DFT results

We ran ωB97M-V//ωB97X-D3(BJ) on gaseous Re(NH2) (name: amidorhenium) and found that its positive-ion energy change on relaxing from the neutral's geometry is -0.04 eV.
When gaseous MoH2Cl3 (name: trichlorodihydridomolybdenum) is calculated with ωB97M-V//ωB97X-D3(BJ), the energy of the rearranged cation relative to the cation at the neutral geometry is -0.75 eV.
When gaseous Sn(O2CH)2 (name: bis(formato)tin) is calculated with ωB97M-V//ωB97X-D3(BJ), the positive-ion energy change on relaxing from the neutral's geometry is -0.47 eV.
We ran ωB97M-V//ωB97X-D3(BJ) on gaseous AlBr3(SMe2) (name: tribromo(dimethyl sulfide)aluminium) and found that its positive-ion energy change on relaxing from the neutral's geometry is -0.67 eV.
We ran ωB97M-V//ωB97X-D3(BJ) on gaseous CHF2CHF (name: 1,2,2-trifluoroethyl radical) and found that its positive-ion energy change on relaxing from the neutral's geometry is -0.68 eV and its negative of the anion's reorganization energy from the neutral geometry (anion fragments into a loose complex) is -1.37 eV.
We ran ωB97M-V//ωB97X-D3(BJ) on gaseous Mo(NtBu)2(OH)2 (name: bis(tert-butylimido)dihydroxomolybdenum) and found that its positive-ion energy change on relaxing from the neutral's geometry is -0.84 eV.
When gaseous SnHI2 (name: hydridodiiodotin) is calculated with ωB97M-V//ωB97X-D3(BJ), the positive-ion energy change on relaxing from the neutral's geometry is -0.79 eV and the anion relaxation energy (E_relaxed − E_neutral geometry) is -0.78 eV.
We ran ωB97M-V//ωB97X-D3(BJ) on gaseous OsF4 (name: osmium tetrafluoride) (remark: a ground state's spin is unsure) and found that its positive-ion energy change on relaxing from the neutral's geometry is -0.42 eV and its anion relaxation energy (E_relaxed − E_neutral geometry) is -0.10 eV.
When gaseous Mg(NMe2) (name: (dimethylamido)magnesium) is calculated with ωB97M-V//ωB97X-D3(BJ) (remark: a ground state's spin is unsure), the positive-ion energy change on relaxing from the neutral's geometry is -0.10 eV.
We ran ωB97M-V//ωB97X-D3(BJ) on gaseous GeHI2 (name: diiodogermyl radical) and found that its positive-ion energy change on relaxing from the neutral's geometry is -0.86 eV and its anion relaxation energy (E_relaxed − E_neutral geometry) is -0.87 eV.
We ran ωB97M-V//ωB97X-D3(BJ) on gaseous SnH(NH2)3 (name: triamidohydridotin) and found that its positive-ion energy change on relaxing from the neutral's geometry is -0.68 eV.
When gaseous Al(NH2)2 (name: diamidoaluminium) is calculated with ωB97M-V//ωB97X-D3(BJ), the positive-ion energy change on relaxing from the neutral's geometry is -1.13 eV and the anion relaxation energy (E_relaxed − E_neutral geometry) is -0.28 eV.
When gaseous Li(dmae) (name: (2-dimethylaminoethoxo)lithium) is calculated with ωB97M-V//ωB97X-D3(BJ), the positive-ion energy change on relaxing from the neutral's geometry is -0.34 eV.
We ran ωB97M-V//ωB97X-D3(BJ) on gaseous TeH(NCO) (name: hydrido(isocyanato)tellurium) and found that its positive-ion energy change on relaxing from the neutral's geometry is -0.14 eV and its anion relaxation energy (E_relaxed − E_neutral geometry) is -1.16 eV.
We ran ωB97M-V//ωB97X-D3(BJ) on gaseous ZnEt(iBu) (name: ethyl(isobutyl)zinc) and found that its positive-ion energy change on relaxing from the neutral's geometry is -0.45 eV.
We ran ωB97M-V//ωB97X-D3(BJ) on gaseous RuH(PF3)3 (name: hydridotris(trifluorophosphine)ruthenium) and found that its positive-ion energy change on relaxing from the neutral's geometry is -1.03 eV and its anion relaxation energy (E_relaxed − E_neutral geometry) is -0.69 eV.